compound  space group  case  functional  remark  true tensile stress (at 22.5% tensile strain) [GPa]  true tensile stress (at 25% tensile strain) [GPa]  true tensile stress (at 27.5% tensile strain) [GPa]  true tensile stress (at 30% tensile strain) [GPa]  true tensile stress (at 32.5% tensile strain) [GPa]
tetragonal TiAl3 (titanium trialuminide)  #139  D022 structure, in tension along [001], other stresses relaxed  DFT-PBEsol  past the first instability in r2SCAN  25.9  26.5  26.7  26.6  26.1